{"compound": "W3Mo2", "space_group": "R-3m", "system": "(0001) surface, 9.1 Å film", "method": "PBEsol", "calculated energy band gap [eV]": 0.00}
{"compound": "intermetallic Zr2MoRh(110) surface", "space_group": "Fm-3m", "system": "9.2 Å thick film", "method": "r2SCAN", "electronic DOS in a window of about ±0.2 eV centered on the Fermi energy [states/eV per atom]": 0.970}
{"compound": "inverse Heusler Mn2CoSi", "space_group": "F-43m", "method": "r2SCAN", "remark": "doubtful", "net magnetization [Bohr magnetons per atom]": 0.75}
{"compound": "intermetallic RuIr3", "space_group": "R-3m", "method": "r2SCAN-L", "electronic DOS in a window of about ±0.2 eV centered on the Fermi energy [states/eV per atom]": 0.941, "⟨vF⟩ [10⁵ m/s]": 6.351}